{"compound": "IrNi4Zn5", "space_group": "P4/mmm", "method": "MACE-MPA-0 (machine-learned potential)", "remark": "without LO-TO splitting", "top zone-centre optical mode [cm⁻¹]": 212}
{"compound": "Sc₂S₃", "space_group": "R3̄c, rhombohedral", "system": "under biaxial strain of +1.6% in the (112̄0) plane", "method": "LDA", "calculated minimum direct energy gap [eV]": 1.466, "experimental value": "unstrained Sc2S3 (Fddd): band gap = 2.78 eV"}
{"compound": "Ba₃W₂N₆", "space_group": "I4/mmm, tetragonal", "method": "HSE", "E_f [eV/atom]": -0.75}
{"compound": "Ta4NbW", "space_group": "C2/m", "method": "optB88-vdW", "density of states within about 0.4 eV of the Fermi energy [states/eV per atom]": 1.167}